[optB88-vdW] orthorhombic CuMgY (Pbcm, #57), substitutional Au impurity at the Mg site, 1 out of 8 (remark: doubtful: it includes the strain energy of another functional's geometry): ΔE_sub = -1.34 eV
[vdW-DF-cx] tetragonal As2CuLu (P4/nmm, #129), substitutional Co impurity at the Cu site, 1 out of 8 (remark: doubtful: it includes the strain energy of another functional's geometry): ΔE_sub = 0.59 eV
[PET-OMat-S (machine-learned potential)] monoclinic Ag4Au5In6 (Cm, #8), substitutional Pb impurity at the Ag site (site 3 of 4), 1 out of 12: ΔE_sub = -0.20 eV
[r2SCAN+SOC] monoclinic Au4SbSn2 (P21/m, #11), substitutional Ga impurity at the Au site (7-fold site), 1 out of 16 (remark: doubtful: it includes the strain energy of another functional's geometry): ΔE_sub = 0.35 eV
[DFT (LDA)] Hf2Si (I4/mcm), Pt substituting for Hf, 1 in 16 (remark: doubtful: it includes the strain energy of another functional's geometry): ΔE_sub = 0.57 eV
[DFT-r2SCAN] hexagonal magnesium diboride, substitutional Na impurity at the Mg site, 1 out of 8: ΔE_sub = 1.61 eV
[DFT-r2SCAN] orthorhombic Fe2In3Sr (Cmcm, #63), substitutional Cu impurity at the Fe site, 1 out of 8 (remark: not the ground state): ΔE_sub = -0.59 eV
[PET-OMat-S (machine-learned potential)] orthorhombic AgCNS (Pnnm, #58), substitutional Cd impurity at the Ag site, 1 out of 8: ΔE_sub = -0.47 eV
[PET-OMat-S (machine-learned potential)] orthorhombic CSiTi3 (Cmcm, #63), substitutional Zr impurity at the Ti site (14-fold site), 1 out of 18: ΔE_sub = 0.28 eV
[DFT-PBEsol] orthorhombic N4TaW3 (Pmm2, #25), substitutional Sb impurity at the W site (site 2 of 3), 1 out of 12: ΔE_sub = 3.50 eV
[DFT-PBEsol] trigonal diplatinum silicide (Pt2Si) (P31m, #157), substitutional Nb impurity at the Pt site (4-fold site), 1 out of 18 (remark: doubtful: a reported test of magnetic order or of stability may not show what is said of it): ΔE_sub = 1.42 eV
[DFT-HSE06] orthorhombic Al3Zn3Zr2 (Pmmm, #47), substitutional Ti impurity at the Zr site, 1 out of 8: ΔE_sub = 0.59 eV